DFT results

As measured, Cu3SbS4 (I-42m) has a band gap of 0.74 eV (famatinite, 298 K).
Task: estimate the r²SCAN+rVV10 result for famatinite Cu<sub>3</sub>SbS<sub>4</sub>.
Answer: calculated electronic band gap 0.0 eV

Q: What does DFT-r2SCAN give for RhRu2O6 (space group C2/m)?
A: The density is 7.21 g/cm³, the formation energy with respect to competing phases is 76 meV atom⁻¹, the E<sub>coh</sub> is 4.96 eV atom⁻¹ and the N(E<sub>F</sub>) is 0.36 per eV per atom.

Task: estimate the r²SCAN+rVV10 result for Fe(CH<sub>6</sub>N<sub>3</sub>)<sub>2</sub>(SO<sub>4</sub>)<sub>2</sub>F (space group C2/c).
Answer: maximum local moment m<sub>max</sub> 3.94 μB, μ_0M_s 0.00 T and energy of the lowest non-ferromagnetic order relative to the ferromagnetic state -53 meV per magnetic atom

Q: What does r²SCAN+rVV10 give for As2 Mg1 Sn2 (space group I4<sub>1</sub>/amd)?
A: The net magnetic moment μ is 0.0 Bohr magnetons per atom.